DFT results

Formula; Symmetry; Case; Functional; Remark; Result
MoPt4; I4/m; -; PBEsol; -; volume 14.9 Å³ per atom
LuAuSTe; R-3m; -; rVV10; -; "shear modulus (Hill average) 7.06 GPa; Young's modulus (Hill average) 20.14 GPa; elastic constant C11 74.80 GPa; elastic constant C12 63.14 GPa; elastic constant C13 25.57 GPa; elastic constant C33 52.98 GPa"
aluminium niobate; Cmmm; -3% uniaxial strain along [100]; r²SCAN; -; volume 10.0 Å³ per atom
kesterite Ag2ZnGeS4; -; -; PBEsol; doubtful; "mean electronic relative permittivity 8.085; long-wavelength refractive index (mean over directions) 2.844"
Mn5Fe3N2; I4/mmm; -; MACE-MPA-0 (machine-learned potential); -; "shear modulus (Hill average) 88.76 GPa; Young's modulus (Hill average) 223.8 GPa; highest zone-centre vibration of the computed cell 604.3 cm⁻¹; energy of mixing from Mn4N and Fe4N in the Pm-3m structure 17.39 meV/atom; Poisson's ratio (Hill average) 0.260; longitudinal speed of sound in a polycrystal 6.031 km/s"
wurtzite magnesium selenide; P63mc; -3% biaxial strain in the (10-10) plane; HSE06; without LO-TO splitting; highest zone-center phonon frequency 299 cm⁻¹
Zr8LiPdAg2; I4/mmm; -; WC; doubtful: it includes the strain energy of another functional's geometry; energy of mixing from Zr4PdAg and Zr4LiAg in the P4/mmm structure -11.82 meV/atom
TlInZnSiTe4; I222; -; HISS; without LO-TO splitting; highest zone-center phonon frequency 371 cm⁻¹
TiAgZnGa; P4mm; -; PET-OMAD-S (machine-learned potential); -; bulk modulus 107 GPa
Mg2ZnO3; I4/mmm; +0.8% uniaxial strain along [001]; AM05; -; "energy relative to the unstrained cell 0.414 meV/atom; uniaxial stress, positive in tension 1.720 GPa"
TiNiC; P-62m; -; r²SCAN; -; calculated band gap 0.00 eV
Sn2SeTe; Pmmn; -; LDA; -; formation energy -0.38 eV per atom